Computed values

formula & space group & case & theory & remark & result \\
\hline
tetragonal BaCeCo2O6 & P4/mmm, tetragonal & - & rev-vdW-DF2 & - & density of states within about 0.2 eV of the Fermi level 0.863 states/eV per atom; spin polarisation near the Fermi level -58.47 % \\
monoclinic Au2Ni2In2BiSb & Pm, monoclinic & - & OFR2 & - & density of states within about 0.2 eV of the Fermi level 0.532 states/eV per atom \\
rhombohedral Zr2Ta3Cr & R-3m, rhombohedral & - & DFT-PBEsol & - & density of states within about 0.2 eV of the Fermi level 1.537 states/eV per atom \\
tetragonal HfRh4Ag2Si & P4/mmm, tetragonal & - & r²SCAN+SOC & - & density of states within about 0.2 eV of the Fermi level 0.527 states/eV per atom \\
tetragonal Hf2FeCo & P4/mmm, tetragonal & - & SCAN & - & density of states within about 0.2 eV of the Fermi level 0.462 states/eV per atom; mean Fermi velocity 4.999 10⁵ m/s; spin polarisation near the Fermi level 53.77 %; largest spin moment on one atom 1.240 μB \\
monoclinic Mn4HgS4Te & Cm, monoclinic & - & DFT-PBEsol & - & density of states within about 0.2 eV of the Fermi level 0.399 states/eV per atom; spin polarisation near the Fermi level -34.09 %; largest spin moment on one atom 4.253 μB \\
orthorhombic Ti3MoGa2 & Cmmm, orthorhombic & - & r²SCAN+SOC & - & density of states within about 0.2 eV of the Fermi level 0.356 states/eV per atom \\
rhombohedral Sn2Cd3S2Se3 & R3m, rhombohedral & cell parameters taken from Sn2Ge3S2Se3 & DFT-PBEsol & doubtful: it relaxed to a cell whose proportions differ from the given one's by over 8% & density of states within about 0.2 eV of the Fermi level 0.089 states/eV per atom \\
B19 VPt & - & +3.6% uniaxial strain parallel to [100] & DFT (LDA) & doubtful: the average over energy may be far from the value at the Fermi level itself, and can even change the other way & density of states within about 0.2 eV of the Fermi level 1.028 states/eV per atom \\
Zr8Cr & I4/mmm & - & BEEF-vdW & - & density of states within about 0.2 eV of the Fermi level 1.552 states/eV per atom \\
tetragonal Au5Zn4Pb & P4/mmm, tetragonal & cell parameters taken from Au5Zn4Ge & LAK & - & density of states within about 0.2 eV of the Fermi level 0.251 states/eV per atom \\
monoclinic Y3Sc3C2 & C2/m, monoclinic & C2/m chemical order, 61% hetero-pairs & DFT (r2SCAN) & - & density of states within about 0.2 eV of the Fermi level 1.073 states/eV per atom; energy relative to the C2 order -14.46 meV/atom \\
Ca2TiBiO6 & R3 & - & DFT (r2SCAN) & - & density of states within about 0.2 eV of the Fermi level 0.320 states/eV per atom \\
epsilon-Au3In & - & - & vdW-DF3-opt2 & - & density of states within about 0.2 eV of the Fermi level 0.315 states/eV per atom \\
orthorhombic Ti3Rh2Cu2Al & Pmm2, orthorhombic & cell parameters taken from Ti3Co2Cu2Al & DFT-PBEsol & - & density of states within about 0.2 eV of the Fermi level 0.757 states/eV per atom \\
monoclinic Zr2SiGe3 & C2, monoclinic & cell parameters taken from Ti2SiGe3 & AM05 & - & density of states within about 0.2 eV of the Fermi level 0.298 states/eV per atom \\